Simulation summary

Formula & Space group & System & Theory & Remark & Result \\
\hline
Sc$_{2}$In$_{3}$N$_{5}$ & R3m & (11$\bar{2}$0) face, 5.2 Å thick film & HISS & doubtful: it includes the strain energy of another functional's geometry & surface energy 1.72 J/m^2 \\
BaP$_{2}$O$_{4}$H$_{4}$ & Ccce & fluorine at the oxygen position (F$_\text{O}$), site fraction 1/16 & r2SCAN+D3(BJ) & - & ΔE$_{sub}$ 1.68 eV \\
CaScPt$_{2}$Al & I$\bar{4}$m2 & (100) face, 10.4 Å thick film & HSE06 hybrid DFT & - & calculated electronic band gap 0.00 eV \\
Ca$_{2}$InGaN$_{2}$ & P4mm & neutral hydrogen interstitial defect (H$_\text{i}$), 24-atom supercell & DFT-LDA & doubtful & DOS near E$_{F}$ (about ±0.4 eV) 0.104 states/eV per atom \\
Cd$_{5}$HgSeTe$_{5}$ & P3m1 & neutral cadmium monovacancy (V$_\text{Cd}$) (site 5 of 5), 36-atom supercell & r2SCAN meta-GGA & doubtful: the moment doesn't fit the electron count, so bands are partly filled on this k-mesh & total spin magnetic moment of the cell 0.896 μ_B; maximum local spin moment 0.140 μ_B \\
Ti2Pd2In & P4/mbm & (100) surface, 14.7 Å film & r2SCAN meta-GGA & - & surface energy 1.86 J/m^2 \\
In$_{5}$Sn$_{2}$ & C2/m & neutral tin monovacancy (V$_\text{Sn}$), In-rich limit, 28-atom supercell & HSE06 hybrid DFT & doubtful: it includes the strain energy of another functional's geometry & energy of formation 0.21 eV \\
TiHf8 & P6/mmm & - & PET-OMAD-S (machine-learned potential) & - & elastic constant C$_{44}$ 27.97 GPa; max. Γ phonon freq. (computed cell) 151.0 cm^-1; Poisson's ratio (Voigt–Reuss–Hill average) 0.320; polycrystalline longitudinal elastic wave velocity v$_{l}$ 3.503 km s⁻¹; transverse sound velocity v$_{t}$ of the polycrystalline aggregate 1.802 km s⁻¹; elastic Debye temperature θ$_{D}$ 217.9 K \\
Ba$_{2}$CaB$_{2}$Se$_{5}$S & P1 & - & HSE06 hybrid DFT & - & atomic volume 27.2 A^3/atom \\
Sr4CrMoO8 & Cmmm & - & r2SCAN meta-GGA & - & mass density 5.458 g/cm^3; mean nearest-neighbour (NN) spacing 2.109 Å; unit-cell edge length a 5.461 Å; b-axis length 12.67 Å; lattice constant c 5.511 Å; mean bond length at the Mo site for 6-fold coordination 1.963 Å \\
Ni4AgAl5 & P4/mmm & - & DFT-LDA & - & calculated electronic band gap 0.00 eV \\
In8Te3Se4S & P3m1 & Bi substituting for Se (site 3 of 4), 1 in 12 & r2SCAN+D3(BJ) & - & ΔE$_{sub}$ 2.05 eV \\
Hf$_{6}$CN$_{2}$ & P$\bar{3}$1m & (11$\bar{2}$0) face, 8.3 Å thick film & DFT (PBEsol) & - & surface energy 2.71 J/m^2 \\
Ru3CoAl4 & - & (100) film, about 8 Å thick ({110} on the underlying cubic axes), with Cu for the outermost Al & HSE06 hybrid DFT & - & calculated electronic band gap 0.00 eV \\
SrGaP & Pnma & tellurium at the phosphorus position (Te$_\text{P}$), site fraction 1/8 & HSE06 hybrid DFT & - & calculated ε(lowest unoccupied) − ε(highest occupied) 0.000 eV \\
Cd6Se5Te & Pmm2 & neutral Cd vacancy (site 4 of 4), 24-atom cell & DFT (PBEsol) & doubtful & total spin magnetic moment of the cell 0.257 μ_B; maximum local spin moment 0.039 μ_B \\
Ti8CN4 & R-3m & neutral Ti vacancy (3-fold site), 26-atom cell, from the pure elements & rMS-RPBEl & doubtful: it includes the strain energy of another functional's geometry & energy of formation 2.80 eV \\
Al$_{2}$Co$_{2}$Ni$_{2}$CuAg & Cmmm & - & optB88-vdW & - & magnetic moment 0.20 μB per atom \\
Ti$_{6}$ZnTe$_{2}$ & P$\bar{6}$2m & neutral zinc antisite on the titanium site (Zn$_\text{Ti}$) (11-fold site), 27-atom supercell & TPSS & - & DOS near E$_{F}$ (about ±0.4 eV) 0.840 states/eV per atom \\
ScCuOS & P4/nmm & - & HISS & doubtful: the cells may differ in a second way, such as a distortion that only some of them made, so their differences needn't come from the stated change & calculated electronic band gap 3.37 eV \\
CrB-type yttrium monosilicide & Cmcm & germanium at the silicon position (Ge$_\text{Si}$), site fraction 1/16 & r2SCAN meta-GGA & - & DOS near E$_{F}$ (about ±0.4 eV) 0.490 states/eV per atom \\
SrRhO6At & P312 & (11-20) surface, 5.4 Å film & HSE03 & - & ionisation energy 6.24 eV \\
Cd$_{5}$ZnS$_{4}$Se$_{2}$ & Cm & neutral cadmium monovacancy (V$_\text{Cd}$) (site 4 of 5), 24-atom supercell & r2SCAN meta-GGA & - & average displacement of first-nearest-neighbor atoms away from the defect site -0.103 Å; maximum atomic displacement in the host lattice 0.155 Å \\
FrAg3S2 & P-3m1 & Se substituting for S, 1 in 12 & DSH & - & calculated max. energy gap near E$_{F}$ 3.934 eV; calculated ε(lowest unoccupied) − ε(highest occupied) 3.934 eV \\
CrZn$_{4}$ & I4/m & (110) face, 12.6 Å thick film & HSE06 hybrid DFT & - & calculated electronic band gap 0.00 eV \\
AgCu$_{4}$Al$_{3}$ & Pmma & cadmium at the silver position (Cd$_\text{Ag}$), site fraction 1/4 & r2SCAN+SOC & - & DOS near E$_{F}$ (about ±0.4 eV) 0.224 states/eV per atom \\
Ta$_{2}$CSeTe & P3m1 & nitrogen at the carbon position (N$_\text{C}$), site fraction 1/7 & r2SCAN+D3(BJ) & - & DOS near E$_{F}$ (about ±0.4 eV) 0.234 states/eV per atom \\
TaVMnOs & I4/mmm & - & MS-PBEl & - & DOS near E$_{F}$ (about ±0.4 eV) 0.820 states/eV per atom \\
CaBi$_{2}$SnO$_{6}$ & R3 & neutral helium interstitial defect (He$_\text{i}$), pure-element reservoirs, 40-atom supercell & DFT-LDA & doubtful: it includes the strain energy of another functional's geometry & energy of formation 0.50 eV \\
NaSr$_{4}$B$_{3}$N$_{6}$ & Im$\bar{3}$m & neutral native boron interstitial (B$_\text{i}$), pure-element reservoirs, 28-atom supercell & SCAN+rVV10 & doubtful: it includes the strain energy of another functional's geometry & energy of formation 3.49 eV \\
Al$_{4}$PAsSb$_{2}$ & P3m1 & (11$\bar{2}$0) face, 10.3 Å thick film & r2SCAN+SOC & doubtful: it includes the strain energy of another functional's geometry & surface energy 0.56 J/m^2 \\
Pt3Ni & P-6m2 & neutral Ni-on-Pt antisite (next to 12 Pt), 36-atom cell, Pt-rich & DFT (PBEsol) & - & energy of formation -0.19 eV \\